Computed values

| formula | case | theory | substitution energy E_sub [eV] |
|---|---|---|---|
| wurtzite GaP | Cl at the P position, substituted fraction x = 1/18 | PET-OMat-S (machine-learned potential) | 0.80 |
| ilmenite O3SnZn | Cd at the Sn position, substituted fraction x = 1/8 | HSE06 hybrid DFT | 5.96 |